First-principles data

Compound & Case & Functional & Remark & O Bader charge q (ground state) [e] & Change in O Bader charge relative to the perfect crystal [e] \\
\hline
cubic Y2O3 & substitutional zirconium impurity at the yttrium site, charge +1, on the Y site with 6 O at 2.25 to 2.33 Å, atom: O with 1 Zr at 2.11 Å and 3 Y at 2.32 to 2.39 Å, 2.1 Å from the defect & r²SCAN & - & -1.43 & 0.04 \\
cassiterite (SnO2) & complex formed by a missing oxygen atom and hydrogen in an interstitial position, charge +1, atom: O with 3 Sn at 2.05 to 2.10 Å, 2.6 Å from the defect & r²SCAN & the H fills the vacancy & -1.26 & 0.03 \\